wurtzite magnesium telluride
functional: PBE
static dielectric constant: 8.0
measured: static permittivity = 6.1 (β, wurtzite)

Al3P2As in P3m1
functional: PBE
static dielectric constant: 10.8

magnesium metasilicate (MgSiO3) in R3c
functional: PBE
static dielectric constant: 13.9
measured: MgSiO3 (enstatite, Pbca): static permittivity = 8 (typical rounded value, at MHz to GHz)

Ba2H3NO6 in P-62m, -1% uniaxial strain parallel to [0001]
functional: PBEsol
static dielectric constant: 10.0